Simulation summary

The (Cu_{Zn} + Mg_{Zn}) complex in zinc oxide (ZnO) (charge 0, spin 1/2, about C1 symmetry, nucleus: Zn with 4 O at 1.96 to 1.99 Å, 3.17 Å from the atom with the most spin) was studied in r2SCAN on HSE06 geometries (remark: the isotropic part lacks core polarization), where its a_iso(⁶⁷Zn) equals -3.33 MHz and its ⁶⁷Zn anisotropic hyperfine constant b (A∥ = a + 2b) equals -0.34 MHz.
The (C_{Al} + Zn_{Al}) complex in corundum (alumina) (charge +2, spin 1, about C1 symmetry, nucleus: Zn with 5 O at 1.92 to 2.12 Å, part of the defect, 1.96 Å from the atom with the most spin) was studied in HSE06 hybrid DFT (remark: the isotropic part lacks core polarization), where its a_iso(⁶⁷Zn) equals -8.72 MHz and its ⁶⁷Zn anisotropic hyperfine constant b (A∥ = a + 2b) equals 1.71 MHz.
The (Zn_{Al} + Zn_{Al}) complex in aluminum nitride (AlN) (charge 0, spin 1, about Cs symmetry, nucleus: Zn with 4 N at 1.94 to 2.30 Å, part of the defect, 1.98 Å from the atom with the most spin) was studied in PBEsol on HSE06 geometries (remark: not a gapped ground state in this method; sensitive to the k-mesh; the isotropic part lacks core polarization), where its a_iso(⁶⁷Zn) equals -13.5 MHz and its ⁶⁷Zn anisotropic hyperfine constant b (A∥ = a + 2b) equals 0.63 MHz.